{"formula": "SiC", "sg": "P63mc", "case": "(0001) Shockley partial with b = 1/3⟨1-100⟩ and 90° character, 4H polytype, Burgers vector 1/3⟨1-100⟩, line along ⟨11-20⟩, glide plane (0001), core structure: glide set, with the single-period reconstruction, dipole array with cores 19 Å apart", "xc": "dielectric-dependent r2SCAN hybrid on r2SCAN geometries", "remark": "the same calculation in HSE06 missed its lab check", "highest occupied level relative to the bulk VBM, over both cores (bulk band gap 3.51 eV) [eV]": 0.52, "lowest unoccupied state above the bulk valence band maximum, over both dislocation cores, for a bulk band gap of 3.51 eV [eV]": 2.94}